formula & space group & system & theory & remark & result \\
\hline
LaYO2Te & I4mm & -2.4% biaxial strain in the (001) plane, other dimensions held & r2SCAN & - & calculated minimum direct energy gap 2.630 eV \\
ordered LaPtSi0.5Ge1.5 & Amm2, No. 38 & -1.5% uniaxial strain along [001] & PBEsol & - & N(E) within ~0.2 eV of EF 0.366 states/eV per atom; σ (uniaxial, tension positive) -1.885 GPa \\
Ge7Si & P-4m2 & - & HSE06 & - & calculated minimum direct energy gap 1.164 eV \\
ScInSe2 & R-3m & - & PBEsol & - & enthalpy of formation -1.18 eV/atom \\
Zr12In2SnBi & Fm-3, No. 202 & - & PBEsol & - & average volume per atom 21.8 Å³/atom \\
Ru3Mo4 & I4/mmm, No. 139 & - & optPBE-vdW & - & average volume per atom 15.4 Å³/atom \\
Co5NiSe8 & F-43m, No. 216 & on the lattice of Co5NiS8 & MS0 & - & N(E) within ~0.4 eV of EF 0.437 states/eV per atom \\
Ca7Sb3O2 & I4/mmm, No. 139 & on the lattice of Ca7Bi3O2 & HISS & - & N(E) within ~0.4 eV of EF 0.326 states/eV per atom \\
RhPdP & P4/nmm, No. 129 & - & PBEsol & without LO-TO splitting & highest optical phonon frequency at Γ 477 cm-1 \\
MoRh8 & I4/mmm & -1% biaxial strain in the (001) plane & r2SCAN & - & out-of-plane strain ε⊥ for the (001) orientation 0.948 % \\
Tl2FeFCl3 & Immm, No. 71 & - & vdW-DF2 & not the ground state & calculated energy band gap 0.27 eV \\
AgCu2AsTe3S & Cm, No. 8 & - & MACE-MPA-0 (machine-learned potential) & without LO-TO splitting & highest optical phonon frequency at Γ 251 cm-1 \\